First-principles data

GeO3Zr [#38], lattice parameters set to GeSnO3 values
functional: PET-OMat-S (machine-learned potential)
lowest optical phonon at the zone centre (negative if imaginary): -227.6 cm⁻¹

As2S3 [C2/m]
functional: PBE+D3(BJ)
lowest optical phonon at the zone centre (negative if imaginary): 61.97 cm⁻¹

Al2Ru [#139], under an applied pressure of 10 GPa
functional: TPSS
lowest optical phonon at the zone centre (negative if imaginary): 285.6 cm⁻¹

CdIn2Se2Te2 [#5]
functional: PBEsol+D3(BJ)
lowest optical phonon at the zone centre (negative if imaginary): 46.68 cm⁻¹

MgGaAlSe4 [I-4], at 1 GPa
functional: r²SCAN
lowest optical phonon at the zone centre (negative if imaginary): 83.85 cm⁻¹
mean electronic relative permittivity: 5.422
long-wavelength refractive index (mean over directions): 2.329
birefringence (extraordinary less ordinary index): 0.053

PtSiTi [#216]
functional: GGA-PBE
lowest optical phonon at the zone centre (negative if imaginary): 247.7 cm⁻¹

Bi2InN3 [#71]
functional: PET-OMAD-S (machine-learned potential)
lowest optical phonon at the zone centre (negative if imaginary): -218.8 cm⁻¹

Ge2O6SnZr [#160], under an applied pressure of 6 GPa
functional: GGA-PBEsol
lowest optical phonon at the zone centre (negative if imaginary): 16.80 cm⁻¹
mean electronic relative permittivity: 5.051
long-wavelength refractive index (mean over directions): 2.247
birefringence (extraordinary less ordinary index): -0.070

Cu2HfSc [#123], uniaxial [100] strain of +0.5%
functional: MACE-MPA-0 (machine-learned potential)
lowest optical phonon at the zone centre (negative if imaginary): 94.81 cm⁻¹

BeS2Zn [#122]
functional: GGA-PBE
lowest optical phonon at the zone centre (negative if imaginary): 110.5 cm⁻¹
mean electronic relative permittivity: 5.624
long-wavelength refractive index (mean over directions): 2.372
birefringence (extraordinary less ordinary index): -0.035

AlH3 [R-3c]
functional: r²SCAN
lowest optical phonon at the zone centre (negative if imaginary): 332.2 cm⁻¹

Ba2O6PbZr [#87], under biaxial strain of -0.8% in the (001) plane
functional: GGA-PBEsol
lowest optical phonon at the zone centre (negative if imaginary): 51.79 cm⁻¹
mean electronic relative permittivity: 5.270
long-wavelength refractive index (mean over directions): 2.296
birefringence (extraordinary less ordinary index): 0.025

AlAs3GaIn [#156]
functional: PET-OMat-S (machine-learned potential)
lowest optical phonon at the zone centre (negative if imaginary): 44.01 cm⁻¹

AsGa3PSb [#156]
functional: PET-OMAD-S (machine-learned potential)
lowest optical phonon at the zone centre (negative if imaginary): 45.79 cm⁻¹

LaO6RbRu2 [#123]
functional: MACE-MPA-0 (machine-learned potential)
lowest optical phonon at the zone centre (negative if imaginary): 38.85 cm⁻¹

AsGaInP [#160]
functional: GFN1-xTB (tight binding)
lowest optical phonon at the zone centre (negative if imaginary): 35.65 cm⁻¹